First-principles data

According to HSE06 hybrid DFT, W(Al) in rhombohedral LaAlO₃ (R-3c, no. 167) has a r_min(W–O), charge state q = +3 of 1.89 Å, a displacement of W from the lattice site in charge state +3 of 0.00 Å, a r_min(W–O), charge state q = +2 of 1.89 Å, a displacement of W from the lattice site in charge state +2 of 0.00 Å, a r_min(W–O), charge state q = +1 of 1.97 Å and a displacement of W from the lattice site in charge state +1 of 0.00 Å.
At the DD-RSH-CAM level, W(Zn) in tetragonal Zn₂SnO₄ (P4₁22, no. 91) (site 4a, first coordination shell 6 × O, average site–O distance 2.13 Å) (remark: this charge state isn't settled) shows a r_min(W–O), charge state q = +4 of 1.80 Å, a displacement of W from the lattice site in charge state +4 of 0.08 Å, a r_min(W–O), charge state q = +3 of 1.90 Å, a displacement of W from the lattice site in charge state +3 of 0.00 Å, a r_min(W–O), charge state q = +2 of 1.97 Å and a displacement of W from the lattice site in charge state +2 of 0.05 Å.